Calculated properties

compound, symmetry, case, theory, remark, specific surface energy [J/m2]
Pb4SnS4Se, Imm2, "(010) facet, 11.8 Å film", GGA-PBEsol, -, 0.19
MgTi5, P-6m2, "(11-20) facet, 8.8 Å film", GGA-PBEsol, -, 1.78
scheelite-type CaMoO4, -, "(001) facet, 11.3 Å film", LDA, doubtful: it includes the strain energy of another functional's geometry, 0.74
Pt5Ag, P4/mmm, "(110) surface, 5.9 Å film", HSE, doubtful: it includes the strain energy of another functional's geometry, 1.78